DFT results

| Compound | Space group | System | Functional | Remark | Local moment on the Pd atom (charge -2, in its PAW sphere) [μB] |
|---|---|---|---|---|---|
| Pb2ZrTiO6 | R3m | Pd on Zr's site | DFT (r2SCAN) | the spin is unsure; this charge state isn't settled | 1.32 |